Computed values

An O atom (bonded to 2 Ga and 2 Zn; to 1 In and 2 Ga without the defect; 2.35 Å from the defect) at interstitial H (charge -1; as H on metal; nearest metals In at 1.8 Å, Ga at 1.9 Å, Ga at 2.7 Å, Ga at 3.2 Å and In at 3.2 Å) in amorphous oxide with a metal composition of In:Ga:Zn = 2:1:1 was studied in HSE06 on r2SCAN geometries (remark: such values missed their lab check; a learned potential made the glass; the structure isn't a minimum in HSE06; usually not the lowest form at this charge; includes a lasting rearrangement of the glass), where its ¹⁷O quadrupolar coupling constant C_Q equals -2.19 MHz.
An O atom (bonded to 3 In and 1 Ga; 3.66 Å from the defect) at an O vacancy holding one H (charge -1; as H on metal; the missing O was bonded to 3 In and 1 Ga; nearest metals In at 1.6 Å, Ga at 1.7 Å, In at 2.4 Å, In at 2.4 Å and Ga at 3.6 Å) in non-crystalline In-Ga oxide of metal composition In:Ga = 1:1 was studied in HSE06 on r2SCAN geometries (remark: such values missed their lab check; a learned potential made the glass; metals trap two of the electrons, and in HSE06 such forms are almost never as stable as charge +1), where its ¹⁷O quadrupolar coupling constant C_Q equals 2.57 MHz.
An O atom (bonded to 4 Zn at 1.93 to 2.15 Å) (the higher in coupling of 2 such) in amorphous Ga-Zn oxide (Ga:Zn = 1:5) (defect-free, quenched sample 5) was studied in r2SCAN with semicore states (remark: such values missed their lab check; a learned potential made the glass), where its ¹⁷O quadrupolar coupling constant C_Q equals -2.88 MHz.
An O atom (bonded to 1 Ga and 2 Zn; 3.07 Å from the defect) at interstitial H (charge +1; as a hydroxyl; nearest metals Ga at 2.3 Å, Zn at 2.3 Å, Ga at 2.6 Å, Ga at 2.7 Å and Ga at 2.8 Å) in non-crystalline Ga-Zn oxide of metal composition Ga:Zn = 5:1 was studied in HSE06 on r2SCAN geometries (remark: such values missed their lab check; a learned potential made the glass; includes a lasting rearrangement of the glass), where its ¹⁷O quadrupolar coupling constant C_Q equals 5.75 MHz.
An O atom (bonded to 1 In and 2 Ga; 2.61 Å from the defect) at interstitial H (charge +1; as a hydroxyl; nearest metals In at 2.4 Å, Zn at 2.6 Å, In at 2.6 Å, In at 2.9 Å and Ga at 3.0 Å) in amorphous oxide with a metal composition of In:Ga:Zn = 3:1:1 was studied in LAK on r2SCAN geometries (remark: such values missed their lab check; a learned potential made the glass), where its ¹⁷O quadrupolar coupling constant C_Q equals 4.67 MHz.
Within HSE06 on r2SCAN geometries, an O atom (bonded to 1 Ga and 2 Zn; 3.01 Å from the defect) at an O vacancy (charge +2; the missing O was bonded to 2 In and 2 Zn; nearest metals Zn at 1.8 Å, In at 2.3 Å, In at 2.3 Å, Zn at 2.8 Å and Ga at 3.3 Å) in amorphous oxide with a metal composition of In:Ga:Zn = 1:1:2 (remark: such values missed their lab check; a learned potential made the glass; the sign means little, as η is near 1) is found to have a ¹⁷O quadrupolar coupling constant C_Q of 3.67 MHz.
An O atom (bonded to 1 In and 2 Ga; 2.48 Å from the defect) at interstitial H (charge -1; as H on metal; nearest metals Ga at 1.5 Å, Ga at 2.6 Å, Ga at 2.7 Å, In at 2.8 Å and Ga at 3.1 Å) in non-crystalline In-Ga oxide of metal composition In:Ga = 1:5 was studied in HSE06 on r2SCAN geometries (remark: such values missed their lab check; a learned potential made the glass; usually not the lowest form at this charge; includes a lasting rearrangement of the glass; the sign means little, as η is near 1), where its ¹⁷O quadrupolar coupling constant C_Q equals 5.42 MHz.
An O atom (bonded to 1 Ga and 2 Zn; to 1 Ga and 3 Zn without the defect; 3.71 Å from the defect) at an O vacancy (charge +2; the missing O was bonded to 3 Zn; nearest metals Zn at 1.8 Å, Zn at 1.9 Å, Ga at 3.0 Å, Ga at 3.1 Å and Ga at 3.2 Å) in amorphous Ga-Zn oxide (Ga:Zn = 1:2) was studied in r2SCAN (remark: such values missed their lab check; a learned potential made the glass; includes a lasting rearrangement of the glass; the sign means little, as η is near 1), where its ¹⁷O quadrupolar coupling constant C_Q equals 3.46 MHz and its quadrupolar asymmetry parameter ηQ equals 0.99.